First-principles data

crystal & case & functional & remark & PL FWHM (0 K, electron capture, initial charge +2) [eV] \\
\hline
monoclinic HfO$_2$ & oxygen self-interstitial (O$_{i}$), net magnetization 0 μB (q = +2), 1 μB (q = +1) & DD-r²SCAN & a lower electronic state was found; such values missed their lab check & 0.81 \\